Computed values

Compound; Symmetry; System; Theory; Remark; Result
Mo3As; Pm-3n; -; DFT (PBEsol); -; volume 14.8 Å³/atom
zirconium triselenide (ZrSe₃); Cmcm, #63; P = 3 GPa; GFN1-xTB (tight binding); -; density of states within about 0.2 eV of the Fermi level 0.471 states/eV per atom
TaRhCu₄; F-43m, #216; -; SCAN+rVV10; -; density of states within about 0.2 eV of the Fermi level 0.279 states/eV per atom
Au2Ag2Sn; C2/c; -; PET-OMat-S (machine-learned potential); -; bulk modulus 84 GPa
SrCa₂Ni₉; R-3m, #166; -; OFR2; -; "spin polarisation near the Fermi level -31.02 %; largest spin moment on one atom 0.365 μB"
FeZn6; Fm-3m; -; MACE-MPA-0 (machine-learned potential); -; formation energy 0.00 eV/atom
LaIrAl; P-62m, #189; -; HSE06 hybrid DFT; doubtful: it includes the strain energy of another functional's geometry; formation energy -0.88 eV/atom
V₃MoN₂; P3m1, #156; -; DFT (PBEsol); -; volume 10.8 Å³/atom
Al₂Ti₂O₇; C2/c, #15; +0.75% [001] uniaxial strain; HSE12; -; computed smallest direct gap 5.976 eV
PtCuPTe2; Cmc21; -2% biaxial strain in the (100) plane; DFT (PBEsol); -; volume 20.7 Å³/atom
Ta₄Ru₅Ag; C2/m, #12; -; DFT (PBEsol); -; lowest optical phonon at the zone centre (negative if imaginary) 76.43 cm⁻¹
TiCoPtZn; I-4m2; -; OFR2; doubtful: it includes the strain energy of another functional's geometry; formation energy -0.60 eV/atom
Sc₃TeS₂; P-3m1, #164; P = 3 GPa; DFT-LDA; -; density of states within about 0.4 eV of the Fermi level 0.578 states/eV per atom
Nb₄FeCu₃; P4/mmm, #123; -; r2SCAN meta-GGA; -; formation energy 0.15 eV/atom
Pd2AuBi4; R-3m; at 2 GPa; DFT (PBEsol); -; volume 23.9 Å³/atom
MgMnRu₂; R-3m, #166; -; DFT (PBEsol); -; "lattice constant a 4.230 Å; lattice constant c 10.33 Å; density 8.760 g/cm³; mean distance to the nearest neighbour 2.579 Å; shortest distance from Mg to its first shell of neighbours 2.587 Å; longest distance from Mg to its first shell of neighbours 2.588 Å"
MgPb₃S₃Se; R3m, #160; -; PET-MAD-S 1.6 (machine-learned potential); -; bulk modulus 58 GPa
tricobalt nitride (Co₃N); P6₃22, #182; biaxial ε_∥ = +1.6%, (10-10) plane; HSE06 hybrid DFT; -; computed band gap 0.00 eV
HfTiMoPd; P4mm, #99; -; GAM; -; volume 17.3 Å³/atom
Mo5Al2C2N; R-3m; -; r2SCAN meta-GGA; -; volume 12.7 Å³/atom
AgC₅N₆H₃; P2₁/c, #14; +2.4% [001] uniaxial strain; DFT (PBEsol); -; "energy relative to the unstrained cell 0.680 meV/atom; uniaxial stress, positive in tension 0.737 GPa"
WCu₄; I4/m, #87; -; PET-OMat-S (machine-learned potential); -; formation energy 0.39 eV/atom
Hg₂PoTe; P4/mmm, #123; +3% [110] uniaxial strain; r²SCAN+SOC; -; volume 30.2 Å³/atom
PdZrF₆; R-3, #148; -; TM; -; density of states within about 0.2 eV of the Fermi level 1.056 states/eV per atom
MnAu7; I4/mmm; -; SevenNet-l3i5 (machine-learned potential); -; bulk modulus 126 GPa
NiGeO2; P4/nmm; -; DFT-LDA; -; volume 11.5 Å³/atom
Sc₅SeO₄; R-3m, #166; -; optB88-vdW; -; density of states within about 0.2 eV of the Fermi level 0.511 states/eV per atom
La₅ScP₆; C2/m, #12; -; DFT (PBEsol); -; volume 25.3 Å³/atom
Nb₂RuAg₃; P6₃/mmc, #194; -; HISS; without LO-TO splitting; highest zone-center phonon 357 cm-1
CH₇P₇O₄; Pc, #7; -; rVV10; -; computed smallest direct gap 1.498 eV
Ni₃O₄; Cmmm, #65; biaxial ε_∥ = +1.5%, (001) plane; MS-PBEl; -; computed band gap 0.00 eV
Mg₂Al₂CdS₆; C2/m, #12; -; HSE06 hybrid DFT; -; computed band gap 2.79 eV